polar orthorhombic (Pca21) HfO2 with Ba on 3.12% of the cation sites and compensating vacancies on 1.56% of the O sites, (001) film at -2% biaxial strain, one quasi-random Hf31BaO63 cell, single domain, axis 1 the long one and 3 along the polarization as counted from fluorite | r²SCAN (remark: not checked against measurements) | stiffness coefficient C11: 442 GPa | stiffness coefficient C22: 387 GPa | stiffness coefficient C33: 410 GPa | stiffness coefficient C23: 141 GPa | stiffness coefficient C13: 133 GPa | stiffness coefficient C12: 183 GPa
HfO2 (polar orthorhombic Pca2₁) doped with Al on 6.25% of the cation sublattice and charge-balanced by vacancies on 1.56% of O sites, (001) layer strained biaxially by +1%, random alloy modelled by a single Hf30Al2O63 SQS, no domain walls, long axis as 1 and polarization direction as 3, fluorite taken as the nonpolar reference | r2SCAN+rVV10 (remark: not checked against measurements) | stiffness coefficient C11: 300 GPa | stiffness coefficient C22: 387 GPa | stiffness coefficient C33: 394 GPa | stiffness coefficient C23: 128 GPa | stiffness coefficient C13: 91 GPa | stiffness coefficient C12: 105 GPa
polar orthorhombic (space group No. 29) ZrO2 co-substituted with La (12.5% of cation sites) and Si (6.25% of cation sites) plus compensating O-site vacancies (3.12% of O sites), stress-free, one Zr26La4Si2O62 SQS, monodomain, 1 = long axis, 3 = polarization direction with fluorite as the nonpolar reference | GGA-PBEsol (remark: not checked against measurements; the polar phase is strongly distorted) | stiffness coefficient C11: 250 GPa | stiffness coefficient C22: 297 GPa | stiffness coefficient C33: 283 GPa | stiffness coefficient C23: 105 GPa | stiffness coefficient C13: 85 GPa | stiffness coefficient C12: 107 GPa
Sc-substituted wurtzite GaN (25% cation-site substitution), (0001) film, biaxial strain ε = 0%, one Ga36Sc12N48 quasirandom cell, no domain walls | r2SCAN+rVV10 (remark: not checked against measurements) | stiffness coefficient C11: 302 GPa | stiffness coefficient C12: 143 GPa | stiffness coefficient C13: 121 GPa | stiffness coefficient C33: 269 GPa | stiffness coefficient C44: 81 GPa
ZrO2 (polar orthorhombic Pca2₁) doped with Gd on 18.8% of the cation sublattice and charge-balanced by vacancies on 4.69% of O sites, stress-free, one Zr26Gd6O61 SQS, monodomain, 1 = long axis, 3 = polarization direction with fluorite as the nonpolar reference | r2SCAN+rVV10 (remark: not checked against measurements; the polar phase is strongly distorted; a more distorted form of the stress-free polar phase is lower; linear only in small strains) | stiffness coefficient C11: 303 GPa | stiffness coefficient C22: 369 GPa | stiffness coefficient C33: 359 GPa | stiffness coefficient C23: 133 GPa | stiffness coefficient C13: 96 GPa | stiffness coefficient C12: 131 GPa
HfO2 (polar orthorhombic Pca2₁) doped with Er on 6.25% of the cation sublattice and charge-balanced by vacancies on 1.56% of O sites, (001) layer strained biaxially by 0%, random alloy modelled by a single Hf30Er2O63 SQS, no domain walls, long axis as 1 and polarization direction as 3, fluorite taken as the nonpolar reference | r²SCAN (remark: not checked against measurements) | stiffness coefficient C11: 368 GPa | stiffness coefficient C22: 397 GPa | stiffness coefficient C33: 396 GPa | stiffness coefficient C23: 130 GPa | stiffness coefficient C13: 111 GPa | stiffness coefficient C12: 144 GPa
B-substituted wurtzite Al0.67Sc0.33N (16.7% cation-site substitution), (0001) film, biaxial strain ε = 0%, one Al24Sc16B8N48 quasirandom cell, no domain walls | r²SCAN (remark: not checked against measurements) | stiffness coefficient C11: 289 GPa | stiffness coefficient C12: 150 GPa | stiffness coefficient C13: 121 GPa | stiffness coefficient C33: 207 GPa | stiffness coefficient C44: 96 GPa
Sc-substituted wurtzite GaN (8.33% cation-site substitution), (0001) film, biaxial strain ε = +3%, one Ga44Sc4N48 quasirandom cell, no domain walls | GGA-PBEsol (remark: not checked against measurements) | stiffness coefficient C11: 276 GPa | stiffness coefficient C12: 92 GPa | stiffness coefficient C13: 90 GPa | stiffness coefficient C33: 277 GPa | stiffness coefficient C44: 91 GPa
Sc-substituted wurtzite GaN (33.3% cation-site substitution), (0001) film, biaxial strain ε = +1%, one Ga32Sc16N48 quasirandom cell, no domain walls | r²SCAN (remark: not checked against measurements) | stiffness coefficient C11: 276 GPa | stiffness coefficient C12: 131 GPa | stiffness coefficient C13: 118 GPa | stiffness coefficient C33: 213 GPa | stiffness coefficient C44: 83 GPa
wurtzite AlN with substitutional Ca (8.33% of cations) and substitutional O (8.33% of anions), stress-free, Al44Ca4N44O4 SQS supercell, one configuration, monodomain | r²SCAN (remark: not checked against measurements) | stiffness coefficient C11: 355 GPa | stiffness coefficient C12: 138 GPa | stiffness coefficient C13: 108 GPa | stiffness coefficient C33: 319 GPa | stiffness coefficient C44: 108 GPa
wurtzite Al0.75Sc0.25N with zirconium substituted on 6.25% of cation sites and a compensating cation-vacancy concentration of 2.08% of cation sites, (0001) film, biaxial strain ε = -3%, one Al32Sc12Zr3N48 quasirandom cell, no domain walls | LDA (remark: not checked against measurements) | stiffness coefficient C11: 318 GPa | stiffness coefficient C12: 181 GPa | stiffness coefficient C13: 139 GPa | stiffness coefficient C33: 249 GPa | stiffness coefficient C44: 80 GPa
Mg-substituted wurtzite ZnO (66.7% cation-site substitution), (0001) film, biaxial strain ε = +2%, one Mg32Zn16O48 quasirandom cell, no domain walls | LDA (remark: not checked against measurements) | stiffness coefficient C11: 203 GPa | stiffness coefficient C12: 116 GPa | stiffness coefficient C13: 112 GPa | stiffness coefficient C33: 95 GPa | stiffness coefficient C44: 59 GPa
wurtzite Zn0.67Mg0.33O with Se on 8.33% of the anion sites, stress-free, one quasi-random Zn32Mg16O44Se4 cell, single domain | r²SCAN (remark: not checked against measurements) | stiffness coefficient C11: 189 GPa | stiffness coefficient C12: 106 GPa | stiffness coefficient C13: 94 GPa | stiffness coefficient C33: 189 GPa | stiffness coefficient C44: 41 GPa
wurtzite AlN with hafnium substituted on 18.8% of cation sites and a compensating cation-vacancy concentration of 6.25% of cation sites, stress-free, Al36Hf9N48 SQS supercell, one configuration, monodomain | GGA-PBEsol (remark: not checked against measurements) | stiffness coefficient C11: 289 GPa | stiffness coefficient C12: 128 GPa | stiffness coefficient C13: 108 GPa | stiffness coefficient C33: 204 GPa | stiffness coefficient C44: 88 GPa
Pca2₁ ZrO2 with 6.25% Te on the cation sites, stress-free, one Zr30Te2O64 SQS, monodomain, 1 = long axis, 3 = polarization direction with fluorite as the nonpolar reference | HSE (remark: not checked against measurements) | stiffness coefficient C11: 331 GPa | stiffness coefficient C22: 373 GPa | stiffness coefficient C33: 371 GPa | stiffness coefficient C23: 122 GPa | stiffness coefficient C13: 97 GPa | stiffness coefficient C12: 129 GPa
Ca-Ge co-doped wurtzite AlN with 16.7% Ca and 16.7% Ge on the cation sites, stress-free, Al32Ca8Ge8N48 SQS supercell, one configuration, monodomain | r²SCAN (remark: not checked against measurements) | stiffness coefficient C11: 302 GPa | stiffness coefficient C12: 123 GPa | stiffness coefficient C13: 99 GPa | stiffness coefficient C33: 292 GPa | stiffness coefficient C44: 88 GPa
Mg-Ta co-doped wurtzite AlN with 25% Mg and 12.5% Ta on the cation sites, (0001) film, biaxial strain ε = -2%, one Al30Mg12Ta6N48 quasirandom cell, no domain walls | GGA-PBEsol (remark: not checked against measurements) | stiffness coefficient C11: 306 GPa | stiffness coefficient C12: 143 GPa | stiffness coefficient C13: 111 GPa | stiffness coefficient C33: 263 GPa | stiffness coefficient C44: 75 GPa
wurtzite Al0.75Sc0.25N with titanium substituted on 12.5% of cation sites and a compensating cation-vacancy concentration of 4.17% of cation sites, stress-free, Al28Sc12Ti6N48 SQS supercell, one configuration, monodomain | GGA-PBEsol (remark: not checked against measurements) | stiffness coefficient C11: 282 GPa | stiffness coefficient C12: 162 GPa | stiffness coefficient C13: 131 GPa | stiffness coefficient C33: 123 GPa | stiffness coefficient C44: 112 GPa
polar orthorhombic (space group No. 29) ZrO2 co-substituted with Al (3.12% of cation sites) and Y (3.12% of cation sites) plus compensating O-site vacancies (1.56% of O sites), stress-free, one Zr30AlYO63 SQS, monodomain, 1 = long axis, 3 = polarization direction with fluorite as the nonpolar reference | r²SCAN (remark: not checked against measurements) | stiffness coefficient C11: 310 GPa | stiffness coefficient C22: 374 GPa | stiffness coefficient C33: 375 GPa | stiffness coefficient C23: 126 GPa | stiffness coefficient C13: 93 GPa | stiffness coefficient C12: 123 GPa
La-substituted wurtzite GaN (16.7% cation-site substitution), (0001) film, biaxial strain ε = +3%, one Ga40La8N48 quasirandom cell, no domain walls | r²SCAN (remark: not checked against measurements) | stiffness coefficient C11: 222 GPa | stiffness coefficient C12: 89 GPa | stiffness coefficient C13: 87 GPa | stiffness coefficient C33: 258 GPa | stiffness coefficient C44: 72 GPa
Zn-Hf co-doped wurtzite AlN with 8.33% Zn and 8.33% Hf on the cation sites, (0001) film, biaxial strain ε = +3%, one Al40Zn4Hf4N48 quasirandom cell, no domain walls | r²SCAN (remark: not checked against measurements) | stiffness coefficient C11: 316 GPa | stiffness coefficient C12: 104 GPa | stiffness coefficient C13: 110 GPa | stiffness coefficient C33: 241 GPa | stiffness coefficient C44: 119 GPa
Ca-Hf co-doped wurtzite AlN with 16.7% Ca and 16.7% Hf on the cation sites, (0001) film, biaxial strain ε = -2%, one Al32Ca8Hf8N48 quasirandom cell, no domain walls | r2SCAN+rVV10 (remark: not checked against measurements) | stiffness coefficient C11: 286 GPa | stiffness coefficient C12: 142 GPa | stiffness coefficient C13: 123 GPa | stiffness coefficient C33: 265 GPa | stiffness coefficient C44: 70 GPa
Y-substituted wurtzite Ga0.75Sc0.25N (2.08% cation-site substitution), stress-free, Ga35Sc12YN48 SQS supercell, one configuration, monodomain | GGA-PBEsol (remark: not checked against measurements) | stiffness coefficient C11: 279 GPa | stiffness coefficient C12: 134 GPa | stiffness coefficient C13: 116 GPa | stiffness coefficient C33: 245 GPa | stiffness coefficient C44: 73 GPa
polar orthorhombic (Pca21) HfO2 with Nd on 6.25% of the cation sites and compensating vacancies on 1.56% of the O sites, stress-free, one quasi-random Hf30Nd2O63 cell, single domain, axis 1 the long one and 3 along the polarization as counted from fluorite | GGA-PBEsol (remark: not checked against measurements) | stiffness coefficient C11: 359 GPa | stiffness coefficient C22: 369 GPa | stiffness coefficient C33: 365 GPa | stiffness coefficient C23: 124 GPa | stiffness coefficient C13: 113 GPa | stiffness coefficient C12: 143 GPa